DFT results

At the GGA-PBEsol level, Zr11Ge5O32 (P-4) shows an incompressibility of 213 GPa.
At the r²SCAN level, the (001) surface of BaCuLaS5Th (Fmmm) shows a surface formation energy of 0.77 J/m².
According to the study of a defect in DD-RSH-CAM (with r2SCAN+rVV10's lattice and size correction), a vacancy on the Cl sublattice in cadmium chloride (CdCl2) (P-3m1) has a DD-RSH-CAM donor ionisation energy E_CBM − ED of the anion vacancy of 1.93 eV, a defect acceptor level above the VBM (DD-RSH-CAM) of 4.86 eV and a DD-RSH-CAM energy separation between the deepest defect level and the nearer of the VBM and CBM of 1.93 eV.
At the r2SCAN+rVV10 level, SbSe2 (C2/m) shows a volume of 27.2 Å³ per atom.